| compound | space group | method | remark | minimum optical phonon frequency ω$_{min}$ at the Γ point (imaginary modes negative) [1/cm] |
|---|---|---|---|---|
| cubic MnFeNiGa | F-43m, No. 216 | HSE06 | doubtful: the run may have ended in a false, metastable or unconverged electronic or spin state | -206.5 |